Computed values

## amorphous SiO2 with 4.1 OH per nm², reaction O-H* + CoCp(CO)2 → O-Co(CO)2* + CpH (CoCp(CO)2 = dicarbonyl(cyclopentadienyl)cobalt) at a full inhibitor layer of (dimethylamino)trimethylsilane (bound by SiMe3(NMe2) + H* → SiC3H9* + C2H7N; 2.8 per nm²), less one molecule per cell,, 1.45 nm² cell, gas at 10 Pa
transition-state theory on rev-vdW-DF2//r2SCAN+rVV10 results
remark: not checked against measurements; one patch of a glass that a learned potential made; the slab has a lower form; with estimated vibrations
log10(net TOF / s⁻¹) at 150 °C, without competing reactions: -19.7
log10(net TOF / s⁻¹) at 250 °C, without competing reactions: -16.0
log10(net TOF / s⁻¹) at 350 °C, without competing reactions: -13.5

## amorphous HfO<sub>2</sub> surface with an OH density of 6.7 nm⁻², reaction [C4H9S]* + HfCpCl3 → Cl* + [C4H9S]Hf(C5H5)Cl2 (HfCpCl3 = trichloro(cyclopentadienyl)hafnium) at a full inhibitor layer of butanethiol (bound by BuSH + OH* → C4H9S* + H2O; 3.3 per nm²), less one molecule per cell,, A = 1.19 nm², P = 10 Pa
transition-state theory on ωB97M-V//r2SCAN+rVV10 results
remark: not checked against measurements; an unconfirmed saddle; one patch of a glass that a learned potential made; with estimated vibrations
log10(net TOF / s⁻¹) at 150 °C, without competing reactions: -7.8
log10(net TOF / s⁻¹) at 250 °C, without competing reactions: -2.6
log10(net TOF / s⁻¹) at 350 °C, without competing reactions: -0.3

## TiN(100) (clean surface), reaction Mo(cht)(CO)3 → C10H7MoO3* + H* (by C-H scission, on the surface's metal atoms; Mo(cht)(CO)3 = tricarbonyl(cycloheptatriene)molybdenum) at a full inhibitor layer of pyridine (bound by pyridine → C5H4N* + ½ H2; 4.5 per nm²), A = 1.78 nm², P = 10 Pa
transition-state theory on r2SCAN+rVV10 results
remark: not checked against measurements; a higher saddle may lie on the way; its electronic state is in doubt; other bonds change too; with estimated vibrations
log10(net TOF / s⁻¹) at 150 °C, without competing reactions: -32.5
log10(net TOF / s⁻¹) at 250 °C, without competing reactions: -26.9
log10(net TOF / s⁻¹) at 350 °C, without competing reactions: -23.1

## bare W(110) surface, reaction [C6H5N]H* + Ta(NtBu)(NMe2)3 → [C6H5N]Ta(NtBu)(NMe2)2* + HNMe2 (Ta(NtBu)(NMe2)3 = (tert-butylimido)tris(dimethylamido)tantalum) at a full inhibitor layer of aniline (bound by aniline → C6H6N* + ½ H2; 2.7 per nm²), A = 1.48 nm², P = 10 Pa
transition-state theory on rev-vdW-DF2//r2SCAN+rVV10 results
remark: not checked against measurements; with estimated vibrations
log10(net TOF / s⁻¹) at 150 °C, without competing reactions: -12.8
log10(net TOF / s⁻¹) at 250 °C, without competing reactions: -11.7
log10(net TOF / s⁻¹) at 350 °C, without competing reactions: -10.9

## bare Cu(111) surface, reaction Cu-[C4H11Si]* + HfCl4 → Cu-HfCl3* + [C4H11Si]Cl at a full inhibitor layer of butylsilane (bound by SiH3(nBu) → SiC4H11* + ½ H2; 6.1 per nm²), A = 1.48 nm², P = 10 Pa
transition-state theory on rev-vdW-DF2//r2SCAN+rVV10 results
remark: not checked against measurements; a surface atom is drawn up, over an unknown barrier; from a constrained structure, not a true saddle; the final products' energy is unknown; with estimated vibrations
log10(net TOF / s⁻¹) at 150 °C, without competing reactions: -77.3
log10(net TOF / s⁻¹) at 250 °C, without competing reactions: -62.5
log10(net TOF / s⁻¹) at 350 °C, without competing reactions: -52.4